Simulation summary

compound, space group, method, result
Zn₆HgTe₇, R3m, DFT (r2SCAN), electron effective mass 0.09 electron masses
GaAlFe₆Si₄, P6/mmm, DFT (PBEsol), volume 13.0 Å³ per atom
Ti4GaC2O, P-6m2, DFT (PBEsol), volume 11.5 Å³ per atom
SnNi₂La₂SiC₂, P4mm, DFT (r2SCAN), bulk modulus 114 GPa